Computed values

a (001) superlattice of rutile TiO2 and SiO2, 2 and 2 cation planes in turn, stress-free, space group P-421m
functional: DD-PBE0 on r2SCAN+rVV10 geometries
remark: not checked against measurements
computed band gap E_g: 3.30 eV

polar orthorhombic (Pca21) ZrO2 with Sc on 12.5% of the cation sites and compensating vacancies on 3.12% of the O sites, stress-free, one quasi-random Zr28Sc4O62 cell, uniform polarization reversal with oxygen crossing the cation planes, through Pbcm
functional: HSE06 on r2SCAN+rVV10 geometries
remark: the polar phase is strongly distorted
computed band gap E_g (at the transition state): 4.56 eV

B3-type AlN with cation-site occupancies of 12.5% Mg and 12.5% Si, stress-free, one quasi-random Al36Mg6Si6N48 cell
functional: GGA-PBEsol
remark: the same calculation in HSE06 missed its lab check
computed band gap E_g (counting any defect levels): 2.37 eV

ZrO2 + 3.12 at.% Si (cation basis), orthorhombic Pbca, antipolar, stress-free, one quasi-random Zr31SiO64 cell
functional: HSE06 on r2SCAN+rVV10 geometries
remark: not checked against measurements
computed band gap E_g (counting any defect levels): 5.19 eV